{"compound": "InAl3AsSb3", "space_group": "Amm2", "system": "Ge substituting for Al (next to 1 As and 3 Sb), 1 in 12", "method": "rev-vdW-DF2", "remark": "doubtful: it includes the strain energy of another functional's geometry", "substitutional energy [eV]": 1.21}
{"compound": "La1 Mg1 Na1 O6 W1", "space_group": "#12", "system": "Sr_Na, 1/4 substitution", "method": "r2SCAN", "lattice parameter a [Å]": 7.813, "cell parameter along the b axis [Å]": 7.894, "unit-cell parameter c [Å]": 7.866, "doped-site bond distance d_avg, averaged over the 4 nearest neighbours [Å]": 2.623, "volume change per atom [%]": 0.940}
{"compound": "Ca2Mg3Ag", "space_group": "P63/mmc", "system": "(10-10) surface, 10.5 Å film", "method": "r2SCAN", "mean nearest-neighbour (NN) spacing [Å]": 3.114, "slab thickness between the outermost nuclei [Å]": 8.784, "shortest interatomic distance [Å]": 2.938}
{"compound": "Au1 C2 Cu1 V4", "space_group": "#187", "system": "Pt_Cu, 1/4 substitution", "method": "r2SCAN", "electronic density of states near the Fermi level (within about 0.4 eV) [states/eV per atom]": 0.611}
{"compound": "Ca2 Pt4 Si3 Zn1", "space_group": "#115", "system": "V_Pt× (site 2 of 3), 40 atoms per supercell, pure elements as reference", "method": "PET-MAD-S 1.6 (machine-learned potential)", "energy of formation [eV]": 1.69}
{"compound": "Rb2NaIrBr6", "space_group": "P-3m1", "system": "(10-10) surface, 19.1 Å film", "method": "r²SCAN+SOC", "valence band maximum below the vacuum level [eV]": 4.92}
{"compound": "As1 In5 N1 P3", "space_group": "#160", "method": "PET-OMat-S (machine-learned potential)", "average volume per atom [Å³ per atom]": 24.9}
{"compound": "anti-ThCr2Si2-type La₂BiO₂", "system": "Nb_La, 10% Nb substitution", "method": "r2SCAN", "lattice parameter a [Å]": 4.056, "unit-cell parameter c [Å]": 13.66, "doped-site bond distance d_avg, averaged over the 4 nearest neighbours [Å]": 1.982, "volume change per atom [%]": -5.182}
{"compound": "Ge5 Si1 V2 W1", "space_group": "#1", "method": "LDA", "remark": "doubtful: it includes the strain energy of another functional's geometry", "enthalpy of mixing ΔH_mix from the C222 end members V₂WSi₆ and V₂WGe₆ [meV atom⁻¹]": 14.49}
{"compound": "Ce1 Se3 Yb1 (100) surface", "space_group": "#63", "system": "6.0 Å thick film", "method": "BEEF-vdW", "remark": "4f levels left out", "calculated electronic band gap [eV]": 0.25}
{"compound": "Cu1 Mg5 Ni2 O8", "space_group": "#123", "system": "V_O× (next to 2 Mg and 4 Ni), 32 atoms per supercell", "method": "HSE06", "total spin moment per cell [Bohr magnetons]": 8.072, "maximum spin magnetic moment on a single atom [Bohr magnetons]": 1.630}
{"compound": "Ni3 Pt1 Si4 (010) surface", "space_group": "#11", "system": "6.8 Å thick film", "method": "HSE06", "calculated electronic band gap [eV]": 0.00}
{"compound": "Au1 In2 Pd8 (001) surface", "space_group": "#71", "system": "6.0 Å thick film", "method": "r2SCAN", "electronic density of states near the Fermi level (within about 0.2 eV) [states/eV per atom]": 0.848}
{"compound": "Co2 Ni4 Pd1 (112̄0) surface", "space_group": "#160", "system": "6.3 Å thick film", "method": "r2SCAN", "calculated electronic band gap [eV]": 0.00}
{"compound": "TaRuB", "space_group": "Pmma", "system": "neutral Ta vacancy (11-fold site), 36-atom cell, from the pure elements", "method": "PBEsol", "energy of formation [eV]": 3.84}
{"compound": "Ag3 P1 S4", "space_group": "#31", "system": "I_S (site 2 of 3), 1/16 substitution", "method": "LDA", "remark": "doubtful: it includes the strain energy of another functional's geometry", "substitutional energy [eV]": 0.81}